First-principles data

r²SCAN gives the (10-10) surface of Ti6ON2 (space group P-31m) (ending in half a plane of Ti2O over Ti2N) a surface relaxation Δz of the outer Ti atoms (relative to the slab center, outward positive) of -0.15 Å and a surface relaxation Δz of the outer O atoms (relative to the slab center, outward positive) of -0.06 Å. r2SCAN+rVV10 gives an In$_4$Bi$_2$S$_9$(100) slab (space group P2$_1$/m) (BiS$_3$ termination above BiIn) a surface relaxation Δz of the outer Bi atoms (relative to the slab center, outward positive) of -0.39 Å. r2SCAN+U gives a (100) slab of orthorhombic CoNd2BaO5 (space group No. 71) (outermost layer CoNd2BaO5, subsurface CoNd2BaO5) a surface relaxation Δz of the outer Nd atoms (relative to the slab center, outward positive) of -0.07 Å, a surface relaxation Δz of the outer Ba atoms (relative to the slab center, outward positive) of -0.44 Å and a surface relaxation Δz of the outer Co atoms (relative to the slab center, outward positive) of -0.02 Å. r²SCAN gives the (110) surface of Y3HfRh4 (space group P4/mmm) (ending in Y3HfRh4 over Y3HfRh4) a surface relaxation Δz of the outer Y atoms (relative to the slab center, outward positive) of 0.21 Å and a surface relaxation Δz of the outer Hf atoms (relative to the slab center, outward positive) of -0.22 Å.